Q: What does DFT-r2SCAN give for LuNi2P2 in P-3m1?
A: The energy of formation is -1.0 eV per atom.

Task: estimate the SevenNet-l3i5 (machine-learned potential) result for CdMgO4Pt in Imma.
Answer: energy of formation -1.3 eV per atom

Q: What does DFT-r2SCAN give for AgYS2 in I41/amd?
A: The energy of formation is -1.6 eV per atom.

Q: What does DFT (LDA) give for CdKP in P-6m2?
A: The energy of formation is -0.4 eV per atom.

Q: What does DFT (LDA) give for BaMgO2 in P4/nmm (remark: doubtful: it includes the strain energy of another functional's geometry)?
A: The energy of formation is -2.9 eV per atom.

Q: What does r2SCAN+SOC give for CNP2Ta4 in P-3m1 (remark: doubtful: it includes the strain energy of another functional's geometry)?
A: The energy of formation is -0.8 eV per atom.

Q: What does AM05 give for In5P4As in I-4m2 (remark: doubtful: it includes the strain energy of another functional's geometry)?
A: The energy of formation is -0.2 eV per atom.

Q: What does DFT-HSE06 give for Al3RuSn2Ti3 in P-62m (remark: doubtful: it includes the strain energy of another functional's geometry)?
A: The energy of formation is -0.4 eV per atom.

Q: What does rVV10 give for NbPt3Se2Te6 in P3m1?
A: The energy of formation is -0.1 eV per atom.

Task: estimate the DFT-PBEsol result for Ag2GeSnSr in Imm2.
Answer: energy of formation -0.4 eV per atom

Task: estimate the DFT-r2SCAN result for AuLaOS2 in P21.
Answer: energy of formation -1.5 eV per atom

Task: estimate the DFT-HSE06 result for ZrNbZn in I4mm.
Answer: energy of formation 0.0 eV per atom

Q: What does rSCAN give for CuNb in Pmmn (remark: doubtful: it includes the strain energy of another functional's geometry)?
A: The energy of formation is 0.1 eV per atom.

Task: estimate the AM05 result for ordered Hf0.5Ti0.5Al3 in P4/mmm.
Answer: energy of formation -0.4 eV per atom

Task: estimate the BEEF-vdW result for AgCo2Hf in P4/mmm.
Answer: energy of formation 0.0 eV per atom

Q: What does r2SCAN+SOC give for ordered Ta1.25Nb0.75Pt in I4mm?
A: The energy of formation is -0.5 eV per atom.